ZrTaSnS6 [Cm]; r²SCAN+rVV10; volume: 22.0 Å³ per atom